First-principles data

We ran r²SCAN on Ca3RhC4 (calcium rhodium carbide) (space group No. 12) and found that its magnetization M is 0.00 μB/atom.
We ran r²SCAN on the Fe-Co compound Fe4Co5 (space group No. 139) and found that its magnetization M is 2.29 μB/atom.
We ran r²SCAN on LaPN2 (space group No. 15) and found that its magnetization M is 0.00 μB/atom.
When YInSe2 (yttrium indium selenide) (space group No. 166) is calculated with r²SCAN, the magnetization M is 0.00 μB/atom.
We ran HSE06 on ZnZrNb2O8 (zinc zirconium niobium oxide) (space group No. 15) and found that its magnetization M is 0.00 μB/atom.
When the Ba-Rh-Ga compound BaRh2Ga2 (space group No. 70) is calculated with r²SCAN, the magnetization M is 0.00 μB/atom.
We ran r2SCAN+rVV10 on SrSnGeO5 (space group No. 15) and found that its magnetization M is 0.00 μB/atom.
When Na3BiMg2O6 (sodium bismuth magnesium oxide) (space group No. 12) is calculated with r2SCAN+rVV10, the magnetization M is 0.00 μB/atom.
We ran r²SCAN on Ca2BiMnO6 (calcium bismuth manganese oxide) (space group No. 36) and found that its magnetization M is 0.20 μB/atom.
When the Ba-In compound Ba3In (space group No. 176) is calculated with r²SCAN (remark: the magnetic order is undecided), the magnetization M is 0.00 μB/atom.
When Sn2SiSe6 (space group C2/c) is calculated with r2SCAN+rVV10, the magnetization M is 0.00 μB/atom.
We ran r²SCAN on the Na-Ba-Cd compound NaBa4Cd3 (space group No. 47) and found that its magnetization M is 0.00 μB/atom.
When RbPO2F2 (rubidium difluorophosphate) (space group No. 62) is calculated with PBEsol, the magnetization M is 0.00 μB/atom.
When the Sm-Au-Bi compound Sm3Au3Bi4 (space group No. 220) is calculated with HSE06 (remark: 4f moments left out), the magnetization M is 0.00 μB/atom.
We ran HSE06 on Na3Zn2SbO6 (space group No. 12) and found that its magnetization M is 0.00 μB/atom.
We ran r²SCAN on the Li-Mg-Cu compound LiMg3Cu8 (space group No. 160) and found that its magnetization M is 0.00 μB/atom.
We ran r²SCAN on CuBe2GaS4 (space group I-42m) and found that its magnetization M is 0.00 μB/atom.
When Zr3ZnN (space group Cmcm) is calculated with r²SCAN, the magnetization M is 0.00 μB/atom.
We ran r2SCAN+rVV10 on K2Pb2O3 (potassium lead oxide) (space group No. 199) and found that its magnetization M is 0.00 μB/atom.
When Th3Cd2C (thorium cadmium carbide) (space group No. 65) is calculated with r²SCAN, the magnetization M is 0.00 μB/atom.
We ran HSE06 on CuHg2AlTe4 (space group I-42m) and found that its magnetization M is 0.00 μB/atom.
When chalcopyrite zinc germanium diarsenide (space group No. 122) is calculated with HSE06, the magnetization M is 0.00 μB/atom.
We ran HSE06+D3 on ZnAlAsTe (space group No. 160) and found that its magnetization M is 0.00 μB/atom.
When MgNiMn3O8 (magnesium nickel manganese oxide) (space group No. 166) is calculated with r2SCAN+U, the magnetization M is 0.54 μB/atom.